{"compound": "reaction H2* → 2 H* on Al-terminated θ-CuAl2(001) precovered with 9.6 Cl per nm²", "system": "in-plane cell area 1.46 nm²", "method": "rev-vdW-DF2", "remark": "not checked against measurements; the surface itself rearranges; the layer has a lower arrangement that the search missed; may include a further rebuilding of the surface", "reaction energy with each species adsorbed separately [eV]": -0.41}
{"compound": "4H-SiC", "system": "O(i)–O(C) center, 4H polytype, charge +1, spin 1/2, on the hexagonal site of C, about Cs symmetry, nucleus: Si with 3 C at 1.87 to 1.89 Å, with the most spin", "method": "HSE06", "remark": "this charge is never the stable one; the isotropic part lacks core polarization", "²⁹Si a_iso [MHz]": -472, "anisotropic HF interaction constant b for ²⁹Si (defined by A∥ = a + 2b) [MHz]": -60.8}
{"compound": "reaction Al(CH3)2Cl(g) → 1/6 Al4C3(s) + 1/3 AlCl3(s) + 3/2 CH4(g)", "method": "RPBE//rev-vdW-DF2", "remark": "this method missed its lab check, putting depositions too far uphill", "electronic energy of reaction [eV]": -0.70, "Gibbs reaction energy at 200 °C, all gases at 1 bar each [eV]": -0.54, "Gibbs reaction energy at 300 °C, all gases at 1 bar each [eV]": -0.51, "Gibbs reaction energy at 400 °C, all gases at 1 bar each [eV]": -0.48}
{"compound": "OH-terminated amorphous SiO2 (4.1 OH nm⁻²)", "system": "Cl atom (in a molecule with no bond to the surface; bonded to 3 F) of intact adsorbed ClF3, coverage = 0.69/nm2", "method": "PBEsol ΔSCF on r²SCAN+rVV10 geometries", "remark": "its lab check passed, but had no case like this; one small patch, and a learned potential made the glass; the surface is metastable, as it has a lower form; less sure, as electrons probably drifted into a level that the hole pulls down; a charge-transfer final state, so the main line may lie higher", "Cl 2p3/2 core ionization energy (relative to the vacuum level of the surface with no adsorbate, calibrated using one experimental peak) [eV]": 210.88}
{"compound": "monoclinic HfO2", "space_group": "P2_1/c, monoclinic", "system": "B(i), total magnetic moment 1 μB for q = -2 and 0 μB for q = -3, metastable configuration at q = -2", "method": "r2SCAN", "remark": "one charge is never the lowest (negative U); such values missed their lab check", "lattice relaxation energy in charge state -2, starting from the relaxed structure of charge state -3 [eV]": 0.87, "Huang–Rhys factor in charge state -2, starting from the geometry of charge state -3": 26, "1D effective phonon energy ħΩ, charge -2, -2/-3 CCD [meV]": 26, "lattice relaxation energy in charge state -3, starting from the relaxed structure of charge state -2 [eV]": 0.85, "Huang–Rhys factor in charge state -3, starting from the geometry of charge state -2": 24, "1D effective phonon energy ħΩ, charge -3, -2/-3 CCD [meV]": 27}
{"compound": "m-ZrO2", "system": "As(Zr), charge state -1", "method": "PBEsol", "separation between arsenic and its 7th closest neighboring oxygen atom [angstrom]": 2.65, "As–O stretching force constant for the 7th nearest O atom [eV/Å²]": -1.0}
{"compound": "alpha-quartz GeO2", "space_group": "P3_121, trigonal", "system": "V(Ge), q = -3, S = 1/2, approximately C1 symmetry", "method": "PBEsol on HSE06 geometries", "remark": "this charge is never the stable one; another electronic state than HSE06's", "total germanium spin population [electrons]": -0.01, "total oxygen spin population [electrons]": 1.01}
{"compound": "elementary step Al(N(CH3)2)F2* → F* + Al(N(CH3)2)F* on the Al termination of Al3Ti(110)", "method": "rev-vdW-DF2", "remark": "this method missed its lab check", "E_a from the adsorbed reactant [eV]": 0.63, "TS energy vs. gas-phase reactant [eV]": -1.87}
{"compound": "tetragonal (P42/nmc) ZrO2:Ba with Ba at a cation-site fraction of 3.12% and compensating V_O at an O-site fraction of 1.56%", "system": "polar-phase (111) in-plane lattice, ε_∥ = -3%, this phase in its lowest-energy epitaxial orientation, single quasirandom Zr31BaO63 supercell", "method": "LDA", "remark": "not checked against measurements; the tetragonal cell is distorted, and is tetragonal only on average", "shortest cell edge in the pseudocubic setting [angstrom]": 5.075, "median of the three pseudocubic lattice parameters [angstrom]": 5.083, "longest pseudocubic lattice parameter [angstrom]": 5.200}
{"compound": "diamond cubic Si", "space_group": "Fd-3m", "system": "Au on Si's site next to C on Si's site, charge 0, Cs but nearly C3v symmetry", "method": "r2SCAN", "C–Si separation averaged over 3 neighbours of the defect's carbon atom (64-site supercell, single-k-point sampling) [angstrom]": 1.948, "net μ_spin [Bohr magnetons]": 1}
{"compound": "h-BN on monolayer WSe2", "system": "N atom (bonded to 3 B at 1.44 Å; 1.8 Å into the h-BN from the interface) in a stack", "method": "r²SCAN ΔSCF on HSE06+D3(BJ) geometries", "remark": "atoms' shifts narrowly missed their lab check; one small model of the interface", "core-level N 1s binding-energy shift (relative to the mean line inside the h-BN) [eV]": -0.08}
{"compound": "In-Zn-O in the amorphous phase (In:Zn at. ratio 2:1)", "system": "O atom (neighbours Zn at 1.99 Å (which has 4 O), In at 2.13 Å (5 O), In at 2.19 Å (7 O), In at 2.37 Å (5 O); 2.57 Å from the defect) at an O vacancy holding two H (charge 0; as two H on metals; the missing O was bonded to 4 In; nearest metals In at 2.1 Å, In at 2.2 Å, In at 2.7 Å, In at 3.0 Å and In at 3.5 Å)", "method": "r2SCAN", "remark": "not checked against measurements; a learned potential made the glass; the structure isn't a minimum in HSE06; with the core hole its sign may differ", "O 1s binding energy shift without final-state effects, relative to the O average in the defect-free film [eV]": -0.58, "initial-state oxygen 1s core-electron binding energy minus that of the same atom without the defect [eV]": -0.67}
{"compound": "H interstitial near the amorphous Al2O3/amorphous SiO2 interface", "system": "on the a-Al2O3 side, 2.5 Å from interface 2, bonds: 1 O at charge +1, 2 Al at charge -1", "method": "TASK", "remark": "one site in one model; its depth differs with its charge; the same calculation in HSE06 missed its lab check", "effective electron correlation energy, U_eff, of the defect in charge state 0 [eV]": -3.62}
{"compound": "cubic BAs", "space_group": "F-43m, cubic", "system": "Al(B)", "method": "r²SCAN with HSE06 band edges", "only thermodynamically stable charge state [e]": 0.00}
{"compound": "wurtzite GaN with Ca on 8.33% of the cation sites and Sn on 8.33% of the cation sites", "system": "stress-free, one quasi-random Ga40Ca4Sn4N48 cell, single domain", "method": "r²SCAN+rVV10", "remark": "this method missed its lab check", "piezo coefficient d33 [pm/V]": 4.6, "piezo coefficient d31 [pm/V]": -2.2, "piezo coefficient d15 [pm/V]": -4.5, "piezoelectric strain coefficient d33,f of a laterally clamped film, along c [pm/V]": 3.18}
{"compound": "adsorbate-free Mo (110) facet", "system": "C atom (bonded to 3 H and C; one of 2 alike) of intact adsorbed Ru(EtCp)2, coverage = 0.89/nm2", "method": "r²SCAN ΔSCF on r²SCAN+rVV10 geometries", "remark": "its lab check passed, but had no case like this; partly dissociated, with a bond stretched by over 18%", "C 1s BE (vs. E_F, one-point calibration to experiment) [eV]": 284.70}
{"compound": "C49 TiSi2", "system": "single-crystalline, (100) top surface, in-plane current with I ⟂ [001], specularity parameter p = 0 at all surfaces", "method": "r²SCAN + a Boltzmann size-effect model", "remark": "not checked against measurements; its bulk resistivity comes from a calculation that missed its lab check", "resistivity at 295 K for a film thickness of 5 nm [μΩ-cm]": 79.6, "resistivity at 295 K for a film thickness of 10 nm [μΩ-cm]": 59.1, "resistivity at 295 K for a film thickness of 20 nm [μΩ-cm]": 47.8}
{"compound": "gaseous ZnEtF⁺", "system": "doublet, cation of: ethylfluorozinc", "method": "ωB97X-D3(BJ)", "zinc–carbon distance (centre to ligand) [angstrom]": 2.110, "distance between Zn and F [angstrom]": 1.723, "C-Zn-F bond angle [deg]": 177}
{"compound": "ethylenediamine-assisted hydrolysis of the Si–O bond in the low-k organosilicate cluster model Si(CH3)3–OSiH3 in aqueous solution", "system": "microsolvated by 3 extra waters, 1 mol/L etchant, associative route", "method": "LC-ωPBE-D3(BJ)/SMD//B3LYP-D4", "remark": "this method missed its lab check", "maximum Gibbs energy rise from the reactants or any minimum to a later transition state at 25 °C [kJ/mol]": 88.7, "decadic logarithm of the Eyring–Polanyi rate per bond in s⁻¹ at 25 °C with etchant at 1 mol dm⁻³": -2.7}
{"compound": "step RhCl3(ad) + Al(ad) → RhCl2(ad) + AlCl(ad) on the Al/Rh termination of RhAl(110)", "method": "harmonic transition-state theory on optB88-vdW//rev-vdW-DF2", "remark": "the same calculation in rev-vdW-DF2 missed its lab check on barriers; no saddle was found on the path", "300 °C reverse rate constant per site at unit coverages, log10(k/s⁻¹)": -2.2}
{"compound": "monoclinic HfO2(010) between TiN(001) electrodes", "system": "Hf atom (bonded to 5 O at 1.99 to 2.34 Å and 1 F at 2.18 Å; bonded to the added F; 5.4 Å into the monoclinic HfO2(010) from the electrode's outer plane) at F on O's site (4.4 Å into the monoclinic HfO2(010) from the electrode's outer plane) in a stack", "method": "r2SCAN", "remark": "one small model of the interface; the stack has a lower, rebuilt form; includes a wider rearrangement of the stack", "q_Bader(Hf) in the ground state [e]": 2.72}
{"compound": "Cu(100) with one top-layer Cu atom replaced by S", "system": "S moves off-site on relaxation", "method": "rev-vdW-DF2", "remark": "this method missed its lab check on pure metals", "substitution energy of S for Cu (S referenced to gas-phase H2S minus H2, Cu to solid Cu) [eV]": -1.10, "impurity segregation energy, E(this site) − E(same site type 5.4 Å deep) [eV]": -1.58}
{"compound": "bare (110) face of tungsten", "system": "reaction [C4H12NSi]* + MoCp2H2 → H* + [C4H12NSi]MoH(C5H5)2* (MoCp2H2 = bis(cyclopentadienyl)dihydridomolybdenum) at a full inhibitor layer of bis(dimethylamino)dimethylsilane (bound by SiMe2(NMe2)2 → SiC4H12N* + C2H6N*; 1.3 per nm²), supercell area 1.48 nm², p_gas = 10 Pa", "method": "transition-state theory on optB88-vdW//r²SCAN+rVV10", "remark": "not checked against measurements; from a constrained structure, not a true saddle; with estimated vibrations", "log10 of the rate constant from the adsorbed state in s⁻¹ at 250 °C": -15.7}
{"compound": "Sc(cyclo[CCHCHCHCH])CpCl adsorbed on Al/Sc-terminated Al3Sc(111)", "method": "rev-vdW-DF2", "minimum adsorbate–surface Sc–Al distance [angstrom]": 2.79, "minimum adsorbate–surface C–Al distance [angstrom]": 2.17, "minimum adsorbate–surface C–Sc distance [angstrom]": 2.45, "minimum adsorbate–surface Cl–Sc distance [angstrom]": 2.59, "length of the longest Sc-C bond within the adsorbed species [angstrom]": 2.49, "longest intra-adsorbate C-C bond length [angstrom]": 1.47}